{"formula": "reaction Al(acac)(CH3)2* → Al(CH3)2* + acac* on Rh(111)", "case": "acac: acetylacetonate", "xc": "r2SCAN+rVV10//rev-vdW-DF2", "remark": "the same calculation in rev-vdW-DF2 missed its lab check; a bond is so stretched that an adsorbate may be little more than its pieces; the slab's lower magnetic state isn't used", "forward barrier E_a,fwd, referenced to the adsorbed reactant [eV]": 1.21}
{"formula": "the reaction BO* → B* + O* on Ni/Si-terminated NiSi(111)", "xc": "optB88-vdW//rev-vdW-DF2", "remark": "the same calculation in rev-vdW-DF2 missed its lab check; the barrier may be too low, as DFT didn't follow the whole path", "forward barrier E_a,fwd, referenced to the adsorbed reactant [eV]": 1.36}
{"formula": "reaction Mo(PhEt)* → Mo(cyclo[C(CHCH3)CHCHCHCHCH])* + H* on Mo(110)", "case": "PhEt: ethylbenzene", "xc": "rev-vdW-DF2", "remark": "this method missed its lab check", "forward barrier E_a,fwd, referenced to the adsorbed reactant [eV]": 0.46}
{"formula": "CCHCHCHC* → CHCHC* + CHC* on Ru(0001)", "xc": "rev-vdW-DF2", "remark": "this method missed its lab check", "forward barrier E_a,fwd, referenced to the adsorbed reactant [eV]": 1.70}
{"formula": "the reaction Ti(cyclo[CCHCHCHCH])(Cp)* → Ti(Cp)* + cyclo[CCHCHCHCH]* on Al-terminated Al3Ti(110)", "xc": "rev-vdW-DF2", "remark": "this method missed its lab check", "forward barrier E_a,fwd, referenced to the adsorbed reactant [eV]": 0.57}
{"formula": "loss of a C atom from CHC* to the Si-terminated NiSi₂(111) surface, leaving CH* + C*", "xc": "RPBE//rev-vdW-DF2", "remark": "the surface itself rearranges", "forward barrier E_a,fwd, referenced to the adsorbed reactant [eV]": 2.41}
{"formula": "the reaction MoO(OH)Cl2* → MoO2Cl2* + H* on Si-terminated Mo5Si3(110)", "xc": "r2SCAN+rVV10//rev-vdW-DF2", "remark": "the same calculation in rev-vdW-DF2 missed its lab check; a bond is so stretched that an adsorbate may be little more than its pieces; a lower path, on which other bonds change too, may exist; the barrier may be far too high, as the path may not begin at the reactant's lowest pose", "forward barrier E_a,fwd, referenced to the adsorbed reactant [eV]": 1.56}
{"formula": "elementary step *SiOC(CF₃)(CHC(CF₃)(O)) → *hfac + *Si over Ir(211)", "case": "hfac: hexafluoroacetylacetonate", "xc": "RPBE//rev-vdW-DF2", "forward barrier E_a,fwd, referenced to the adsorbed reactant [eV]": 0.94}
{"formula": "reaction cyclo[CH(Si)CHCHCHCH]* → (Cp)* + Si* on Si-terminated MnP-type RhSi(011) (axes b < a < c)", "xc": "optB88-vdW//rev-vdW-DF2", "remark": "the same calculation in rev-vdW-DF2 missed its lab check", "forward barrier E_a,fwd, referenced to the adsorbed reactant [eV]": 0.40}
{"formula": "CHNH₂(a) → CNH₂(a) + H(a) on the Co(0001) facet", "xc": "RPBE//rev-vdW-DF2", "remark": "the program warned about an electronic state", "forward barrier E_a,fwd, referenced to the adsorbed reactant [eV]": 0.03}
{"formula": "the reaction MoO2Cl2* → MoO2Cl* + Cl* on Mo/Si-terminated tetragonal MoSi2(110)", "xc": "r2SCAN+rVV10//rev-vdW-DF2", "remark": "the same calculation in rev-vdW-DF2 missed its lab check; it probably has a faster way to split", "forward barrier E_a,fwd, referenced to the adsorbed reactant [eV]": 0.37, "apparent activation energy relative to the gas-phase reactant [eV]": -3.56}
{"formula": "reaction Al(N(CH3)2)2(EtCp)* → Al(N(CH3)2)(EtCp)* + N(CH3)2* on Al/Co-terminated CoAl(110)", "xc": "r2SCAN+rVV10//rev-vdW-DF2", "remark": "the same calculation in rev-vdW-DF2 missed its lab check; the slab's lower magnetic state isn't used", "forward barrier E_a,fwd, referenced to the adsorbed reactant [eV]": 0.97, "apparent activation energy relative to the gas-phase reactant [eV]": -2.93}